Computed values

formula; system; theory; remark; result
methyl-terminated OSG (SiCOH) with Me/Si = 1.0 (Si22C22O33H66 cell); reaction Si-CH3 + H2S → Si-SH + CH4 of one molecule with one Si-CH3 bond, one bond chosen for a low TS, 1.85 Å long, coordination 2 O + 2 C at the attacked Si and 3 H + 1 Si at the leaving C, angles to the bond at that C 111°, 111°, 113°; transition-state theory on r²SCAN+rVV10; "not checked against measurements; the glass is a bond-switching model; no tunnelling or back reaction"; "pre-exponential factor including the ZPE term at 25 °C (log10 of the value in s⁻¹) 12.6; base-10 logarithm of the unimolecular rate constant in s⁻¹ for reaction of the pre-reactive complex at 400 °C -4.2; decadic logarithm of the rate in s⁻¹, normalised per bond, with the dissolved molecules in equilibrium with 1 bar of gas at 400 °C -8.9; pre-exponential factor including the ZPE term at 400 °C (log10 of the value in s⁻¹) 12.1; base-10 logarithm of the unimolecular rate constant in s⁻¹ for reaction of the pre-reactive complex at 900 °C 2.6; decadic logarithm of the rate in s⁻¹, normalised per bond, with the dissolved molecules in equilibrium with 1 bar of gas at 900 °C -2.7"
borophosphosilicate glass with three B and two P to 14 Si (modelled as Si28B6P4O75); reaction Si-O + CH3OH → Si-OCH3 + H-O of one molecule with one Si-O bond, at one 1.61 Å bond picked as typical, with the attacked Si bonded to 4 O, and the leaving O to 2 Si at an angle of 137° to the bond; transition-state theory on r²SCAN+rVV10; "not checked against measurements; the glass is a bond-switching model; the highest of 2 saddles; no tunnelling or back reaction"; pre-exponential factor including the ZPE term at 900 °C (log10 of the value in s⁻¹) 13.2